clean MgO(100) surface, surface Mg atom (bonded to 5 O; 2.2 Å below the adsorbate-free surface's top heavy atom) beside intact adsorbed ZrCl4, surface coverage 0.71 nm⁻²; r2SCAN+rVV10 (remark: a bond of the surface opens); Mg-O bond length (min): 2.04 Å; d_max(Mg–O): 2.07 Å